Computed values

[DFT (PBEsol)] TiTaC2 in P4/mmm, #123: average DOS within approximately ±0.2 eV of the Fermi level = 0.293 states/eV per atom, mean Fermi velocity ⟨vF⟩ = 6.859 10⁵ m/s
[MS2] AlB3N2As2 in P3m1, #156: average DOS within approximately ±0.2 eV of the Fermi level = 0.206 states/eV per atom